compound  case  theory  remark  quadrupole coupling C_Q of ¹¹⁵In [MHz]
amorphous InGaZnO4 (cooled at 3 K/ps)  In atom (bonded to 6 O; 3.77 Å from the defect) at an O vacancy holding one H (charge -1; as H on metal; the missing O was bonded to 1 Ga and 2 Zn; nearest metals Ga at 1.8 Å, Zn at 2.0 Å, Zn at 2.7 Å, Ga at 3.0 Å and Ga at 3.3 Å)  HSE06 on r2SCAN geometries  such values missed their lab check, which had only other elements; a learned potential made the glass; metals trap two of the electrons, and in HSE06 such forms are almost never as stable as charge +1; includes a lasting rearrangement of the glass; the sign means little, as η is near 1  -124